orthorhombic HfSi2C3 (space group Imm2, no. 44)
functional: r2SCAN+D3(BJ)
formation enthalpy: -0.22 eV/atom